Crystal	Space group	Case	Functional	Volume [Å³ per atom]
orthorhombic CuPd2	Cmcm, no. 63	at 8 GPa	MACE-MPA-0 (machine-learned potential)	13.7
monoclinic In8Te3Se3S2	Pm, no. 6	-	PET-OMAD-S+D3(BJ) (machine-learned potential)	28.7
trigonal MgSiSb2	P3m1, no. 156	-	AM05	31.2
rhombohedral AlGa2InO6	R3, no. 146	-3% uniaxial strain along [1-100]	GGA-PBEsol	10.0